First-principles data

V_O + 2 F near the a-Al$_2$O$_3$/a-InGaZnO$_4$ interface, within non-crystalline Al$_2$O$_3$, 2.0 Å from interface no. 2 | HSE06 (remark: one site in one model; a lower structure may be missing; not checked against measurements) | E$_{bind}$ (>0 if bound) with respect to 2 separate F_i at 4.2 Å inside a-Al$_2$O$_3$, E$_F$ at the a-InGaZnO$_4$ valence-band maximum: 1.58 eV | E$_B$ (bound if positive) relative to 2 separate interstitial F atoms at 4.2 Å in a-Al$_2$O$_3$, for E$_F$ = E$_{midgap}$(a-InGaZnO$_4$): 1.58 eV | interstitial-F binding energy (positive if bound) relative to 2 separate F_i 4.2 Å into amorphous Al$_2$O$_3$, Fermi energy at the a-InGaZnO$_4$ CBM: 1.58 eV
gaseous AlHF, name: fluorohydridoaluminium | ωB97X-D3(BJ) | zero point energy (ZPE): 0.200 eV
Pt_Ta in a-Ta$_{36}$Si$_{14}$N$_{50}$, avg. over sites | PBEsol on r2SCAN geometries (remark: not checked against measurements; a learned potential made the glass; the glass settled further at some sites; only 1 site gave a value) | substitutional energy with respect to bulk platinum and bulk tantalum: 1.57 eV
gaseous BiH2(OEt) | PBE0-D3(BJ) | Bi-H bond distance, center to ligand: 1.802 Å | Bi-O bond distance, center to ligand: 2.063 Å | q$_{IAO}$ of the central Bi: 0.73 e | net atomic charge of the central bismuth atom by Bader partitioning: 1.20 e